Q: What does r²SCAN with semicore states give for an O atom (bonded to 2 In and 1 Ga at 1.80 to 2.16 Å) in a-InGaZnO4 at a low density of 5.53 g/cm³ (melt-quench model no. 5, without defects) (remark: such values missed their lab check; a learned potential made the glass)?
A: The ¹⁷O QCC (C_Q) is 4.96 MHz.